DFT results

W at an interstitial site ($\mathrm{W_{i}}$) in m-HfO$_2$ (charge +4, atom: W with 7 O at 1.96 to 2.30 Å and 1 Hf at 2.51 Å, part of the defect) was studied in PBEsol ΔSCF on r²SCAN geometries (remark: such values missed their lab check, which had only other elements; the ground state's spin is unsure), where its W 4f core-level binding energy shift relative to substitutional W on the Hf site in charge state +2 equals -1.58 eV.
Within HSE06 ΔSCF on r²SCAN geometries, a vacancy of S next to a vacancy of W in 2H-WS2 (P63/mmc) (2H polytype, at the measured lattice, charge -2, atom: W with 5 S at 2.27 to 2.40 Å, 2.4 Å from the defect) (remark: such values missed their lab check, which had only other elements; the ground state's spin is unsure) is found to have a W 4f core-level binding energy shift from the defect-free crystal of -1.30 eV.
A W atom (bonded to 1 H at 1.84 Å and 11 W at 2.67 to 3.19 Å; bonded to the added H; 3.2 Å into the electrode from the electrode's outer plane that the polarization points away from) at interstitial H (3.1 Å into the electrode from the electrode's outer plane that the polarization points away from) in a stack of orthorhombic Hf$_{0.5}$Zr$_{0.5}$O$_2$ film between (001)-oriented tungsten electrodes, with 6.0 extra oxygen atoms per square nanometer was studied in r²SCAN ΔSCF (remark: atoms' shifts narrowly missed their lab check; one small model of the interface; the stack has a lower, rebuilt form), where its E$_B$(W 4f, with defect) − E$_B$(W 4f, same atom without defect) equals 0.07 eV.